First-principles data

Zn2SnSiP4 in I-4; r²SCAN+rVV10, with faces that a learned potential relaxed and DFT didn't; formation energy of a 5 nm nanoparticle from MLIP-relaxed slabs (no DFT relaxation) -0.144 eV atom⁻¹
Li2Ga2Ge2Si10Se2S in P-3m1; r²SCAN+rVV10, with faces that a learned potential relaxed and DFT didn't; formation energy of a 5 nm nanoparticle from MLIP-relaxed slabs (no DFT relaxation) -0.241 eV atom⁻¹
Y3Ni2Si2I in P63/mmc; r²SCAN, with faces that a learned potential relaxed and DFT didn't; formation energy of a 5 nm nanoparticle from MLIP-relaxed slabs (no DFT relaxation) -0.793 eV atom⁻¹
NdTaO4 in I-4; r²SCAN, with faces that a learned potential relaxed and DFT didn't; formation energy of a 5 nm nanoparticle from MLIP-relaxed slabs (no DFT relaxation) -3.296 eV atom⁻¹
Ta3W2In in P4/nmm; r²SCAN, with faces that a learned potential relaxed and DFT didn't; formation energy of a 5 nm nanoparticle from MLIP-relaxed slabs (no DFT relaxation) 0.254 eV atom⁻¹
Sc2C in R-3m; r²SCAN+D4, with faces that a learned potential relaxed and DFT didn't; formation energy of a 5 nm nanoparticle from MLIP-relaxed slabs (no DFT relaxation) -0.374 eV atom⁻¹
ScMgHfGaB5 in P-3m1; r²SCAN, with faces that a learned potential relaxed and DFT didn't; formation energy of a 5 nm nanoparticle from MLIP-relaxed slabs (no DFT relaxation) -0.514 eV atom⁻¹
KSc3Zr2S6 in R-3m; r²SCAN, with faces that a learned potential relaxed and DFT didn't; formation energy of a 5 nm nanoparticle from MLIP-relaxed slabs (no DFT relaxation) -1.754 eV atom⁻¹
Sr3V2O8 in R-3m; r²SCAN, with faces that a learned potential relaxed and DFT didn't; formation energy of a 5 nm nanoparticle from MLIP-relaxed slabs (no DFT relaxation) -3.036 eV atom⁻¹
Al2V4O13 in C2/m; r²SCAN, with faces that a learned potential relaxed and DFT didn't; formation energy of a 5 nm nanoparticle from MLIP-relaxed slabs (no DFT relaxation) -2.641 eV atom⁻¹
Ti5C3N in R3m; r²SCAN, with faces that a learned potential relaxed and DFT didn't; formation energy of a 5 nm nanoparticle from MLIP-relaxed slabs (no DFT relaxation) -0.907 eV atom⁻¹
Rb2Mo3O10 in Pnma; r²SCAN+U+rVV10, with faces that a learned potential relaxed and DFT didn't; formation energy of a 5 nm nanoparticle from MLIP-relaxed slabs (no DFT relaxation) -2.016 eV atom⁻¹
CsCuHfTeS2 in Cmcm; r²SCAN+rVV10, with faces that a learned potential relaxed and DFT didn't; formation energy of a 5 nm nanoparticle from MLIP-relaxed slabs (no DFT relaxation) -1.174 eV atom⁻¹
K2TeSe3 in P213; r²SCAN+rVV10, with faces that a learned potential relaxed and DFT didn't; formation energy of a 5 nm nanoparticle from MLIP-relaxed slabs (no DFT relaxation) -0.712 eV atom⁻¹
HfVGe in I4/mmm; r²SCAN, with faces that a learned potential relaxed and DFT didn't; formation energy of a 5 nm nanoparticle from MLIP-relaxed slabs (no DFT relaxation) -0.375 eV atom⁻¹